First-principles data

AlV5 (Cmmm) by HSE06 -> lowest ω_opt(Γ) (< 0 if imaginary) 159.9 cm^-1